Task: estimate the r2SCAN+U result for AgNbWO6 (space group F-43m).
Answer: formation enthalpy -2.14 eV/atom

Task: estimate the r2SCAN result for TlCd4O5 (space group R-3m).
Answer: formation enthalpy -1.08 eV/atom